Compound & Space group & System & Theory & Mean transverse strain [%] \\
\hline
SiO2 & P6222 & -1.2% uniaxial strain along [0001] & hybrid DFT (HSE06) & 0.491 \\
tetragonal Ti2ZrSi2 & P4/mbm & uniaxial [001] strain of -1% & DFT (r2SCAN) & 0.245 \\